First-principles data

Ag1 Lu1 O2 (P6₃/mmc)
functional: WC
remark: doubtful
hole mass (harmonic mean over directions): 1.399 m_e

C₂H₁₂Ga₂N₂ (P2₁/c), at 2 GPa
functional: vdW-DF-cx
remark: doubtful
hole mass (harmonic mean over directions): 1.775 m_e